Simulation summary

| Compound | Symmetry | Case | Functional | Remark | Result |
|---|---|---|---|---|---|
| Co₂NbB₂ | I4/mmm | - | DFT (PBEsol) | - | intrinsic resistivity at 300 K 12.8 micro-ohm cm |
| Y₂B₃C | Imm2 | - | vdW-DF-cx | - | average DOS within approximately ±0.4 eV of the Fermi level 0.233 states/eV per atom |
| ordered ZnS₀.₇₅Se₀.₂₅ | P3m1 | - | TPSS | - | atomic volume 20.5 Å³/atom |
| Al₂La₂Te | R3̄m | - | hybrid DFT (HSE06) | - | lowest ω_opt(Γ) (< 0 if imaginary) 96.98 cm^-1 |
| B4AsP3 | P63mc | - | PET-MAD-S 1.6 (machine-learned potential) | - | isotropic average of the lattice thermal conductivity tensor at 300 K 260.8 W m-1 K-1; lattice thermal conductivity perpendicular to the c axis at 300 K 268.1 W m-1 K-1; lattice thermal conductivity κL along c at 300 K 246.2 W m-1 K-1; isotropic average of the lattice thermal conductivity tensor at 300 K in the absence of isotopic disorder 271.8 W m-1 K-1 |
| NaGeSb | P6₃mc | -1% isotropic strain within the (0001) plane | r2SCAN+SOC | - | computed minimum vertical band gap 0.888 eV |
| Ag₂SbTe | P6̄m2 | - | MACE-MPA-0 (machine-learned potential) | - | E_form 0.03 eV per atom |
| Sr₂BaO₃ | Immm | - | hybrid DFT (HSE06) | - | electron band mass 0.61 m0 |
| SbSeS | Cm | - | PET-MAD-S 1.6+D3(BJ) (machine-learned potential) | doubtful: the cell and its end members may not have kept one structure | E_mix (ref. SbSe₂ and SbS₂, both C2/m) 11.65 meV per atom |
| Fe₂MnTi₃ | P4/mmm | external pressure of 2 GPa | DFT (r2SCAN) | - | average DOS within approximately ±0.2 eV of the Fermi level 0.403 states/eV per atom; degree of spin polarisation around EF -54.33 %; largest atomic spin magnetic moment 1.327 μ_B |
| ordered Pt₃In₀.₅Al₀.₅ | P4/mmm | - | HISS+SOC | - | computed energy band gap 0.00 eV |
| Ir₂TaZr₅ | P4̄m2 | - | TM | - | atomic volume 19.0 Å³/atom |
| silver zinc phosphate | I4̄ | - | hybrid DFT (HSE06) | without LO-TO splitting | highest Γ-point phonon frequency 1035 cm^-1 |
| Ga₂SbBi | I4̄2d | - | r2SCAN+rVV10 | - | E_form -0.10 eV per atom |
| InB3P3As | P3m1 | - | hybrid DFT (HSE06) | - | average DOS within approximately ±0.2 eV of the Fermi level 0.147 states/eV per atom |
| Al₆ScY | P6̄m2 | - | hybrid DFT (HSE06) | - | computed energy band gap 0.00 eV |
| CoVAs | P4/nmm | - | PET-OMat-S (machine-learned potential) | - | E_form -0.25 eV per atom |
| Al3InAs4 | P-43m | at 6 GPa | BLYP | - | atomic volume 23.8 Å³/atom |
| Al₂BP₃ | P3m1 | external pressure of 3 GPa | AM05 | - | atomic volume 17.1 Å³/atom |
| antiperovskite Li₃OI | - | - | DFT (PBEsol) | without LO-TO splitting | highest Γ-point phonon frequency 379 cm^-1 |
| GaZnCaSr | F4̄3m | - | DFT-LDA | - | computed energy band gap 0.00 eV |
| KAg2SbCl6 | R-3 | - | PET-MAD-S 1.6 (machine-learned potential) | - | E_form -1.11 eV per atom |
| Cd₆Si₂N | Fm3̄m | - | hybrid DFT (HSE06) | doubtful: it includes the strain energy of another functional's geometry | E_form 0.51 eV per atom |
| ordered Ti₃In₀.₅Ga₀.₅ | P6̄m2 | - | DFT (PBEsol) | doubtful | phonon-limited basal-plane resistivity at 300 K 105.4 micro-ohm cm; phonon-limited resistivity along the c axis at 300 K 38.89 micro-ohm cm; electron-phonon mass enhancement parameter λ 0.285; electronic MFP λe (T = 300 K) 4.423 nm |